Simulation summary

1. zinc blende boron phosphide, Ta on the B site, net charge +2, off-centre Ta in the optimised geometry: r2SCAN displacement of Ta from the lattice site 0.86 Å